Calculated properties

ordered Sc0.5Ga0.5N (space group P4/mmm, #123) by PBEsol => density 5.681 g/cm³, mean distance to the nearest neighbour 2.179 Å, lattice constant a 3.082 Å, lattice constant c 4.391 Å, mean distance from the Ga site to its 6 nearest neighbours 2.185 Å
ordered InSb0.25As0.75 (space group P-43m, #215), +1.12% shear, axes [110] and [001] by PBEsol => energy relative to the unstrained cell 0.263 meV/atom, shear stress 0.298 GPa
WMoSe2Te2 (space group P3m1, #156), +1.5% (0001) biaxial strain by PBE+D3(BJ) => lowest optical phonon at the zone centre (negative if imaginary) 28.55 cm⁻¹
h-BN (space group P63/mmc), -1% biaxial strain in the (0001) plane by LDA => energy relative to the unstrained cell 7.120 meV/atom, mean in-plane stress, positive in tension -12.24 GPa
MgMn4S6 (space group R-3, #148) by WC => net moment 0.04 μB/atom
KAlMo2O8 (space group P-3m1), -1.2% biaxial strain in the (0001) plane by PET-OMat-S (machine-learned potential) => volume 16.4 Å³/atom
ScTiInC (space group P-6m2, #187), +3.6% shear, axes [0001] and [11-20] by PBE => density of states within about 0.2 eV of the Fermi level 0.625 states/eV per atom, energy relative to the unstrained cell 3.663 meV/atom, shear stress 1.886 GPa
HfNb4N5 (space group I4/mmm, #139), at 12 gigapascals by PBE => lattice constant a 3.087 Å, lattice constant c 22.27 Å, density 9.705 g/cm³, mean distance to the nearest neighbour 2.176 Å, shortest distance from Nb to its first shell of neighbours 2.177 Å, longest distance from Nb to its first shell of neighbours 2.366 Å